DFT results

formula & space group & system & method & result \\
\hline
La-Au-Ag compound La2AuAg3 & Pmm2 & at 3 GPa & vdW-DF-cx & density of states within about 0.2 eV of the Fermi energy 0.908 states/eV per atom \\
Sc-Pd-Ni compound ScPdNi4 & F-43m & uniaxial strain ε = +3% along [110] & r2SCAN & density of states within about 0.2 eV of the Fermi energy 1.082 states/eV per atom; strain energy 7.470 meV atom⁻¹; applied uniaxial stress (σ > 0 for tension) 6.122 GPa \\
WTaS2Se2 & P-6m2 & - & r²SCAN+D3(BJ) & density of states within about 0.2 eV of the Fermi energy 0.409 states/eV per atom \\
Ga3P2Bi & P3m1 & - & MVS & density of states within about 0.2 eV of the Fermi energy 0.035 states/eV per atom \\
Ba2Y2LiAg3 & I4mm & -1.5% uniaxial strain along [001] & WC+SOC & density of states within about 0.2 eV of the Fermi energy 0.916 states/eV per atom \\
MnSeF & P3m1 & shear strain of +2.25% between the [11-20] and [1-100] directions & HSE06 & density of states within about 0.2 eV of the Fermi energy 0.204 states/eV per atom; spin polarization ratio near the Fermi energy 99.66 %; largest atomic spin magnetic moment 4.158 μ_B \\
Y-Ru-Ga compound YRuGa & P-62m & - & MS0 & density of states within about 0.2 eV of the Fermi energy 0.733 states/eV per atom \\
A15 V3Ge & Pm-3n & - & HSE06 & density of states within about 0.2 eV of the Fermi energy 0.997 states/eV per atom \\
Zr-Cu-Ga compound ZrCuGa5 & P4/mmm & - & HSE06 & density of states within about 0.2 eV of the Fermi energy 0.316 states/eV per atom \\
Co-Pt-Cu compound CoPt2Cu & Pmmm & - & HSE06 & density of states within about 0.2 eV of the Fermi energy 0.338 states/eV per atom; spin polarization ratio near the Fermi energy -21.04 %; largest atomic spin magnetic moment 2.473 μ_B \\
OsPt5 & Cmmm & - & LDA & density of states within about 0.2 eV of the Fermi energy 1.329 states/eV per atom \\
GaAsSiO & P4/nmm & - & LDA & density of states within about 0.2 eV of the Fermi energy 0.297 states/eV per atom \\
Mo3S4Se2 & Cm & using the Hf3S4Se2 cell parameters & optB88-vdW & density of states within about 0.2 eV of the Fermi energy 0.717 states/eV per atom; spin polarization ratio near the Fermi energy 15.88 %; largest atomic spin magnetic moment 0.927 μ_B \\
Co2Ni2GePb & P4mm & - & r2SCAN & density of states within about 0.2 eV of the Fermi energy 0.607 states/eV per atom; spin polarization ratio near the Fermi energy -34.49 %; largest atomic spin magnetic moment 1.671 μ_B \\
MgGe2HgTe4 & P2/m & using the MgSn2HgTe4 cell parameters & vdW-DF3-opt1 & density of states within about 0.2 eV of the Fermi energy 0.281 states/eV per atom \\
TiSnSe4 & P-3m1 & - & LDA+SOC & density of states within about 0.2 eV of the Fermi energy 0.199 states/eV per atom \\